First-principles data

formula	system	theory	remark	VBM depth below vacuum [eV]
Sb2SeTe2	sheet, parallel bilayer, Te-on-Te stacking	HSE06@PBE	doubtful	5.3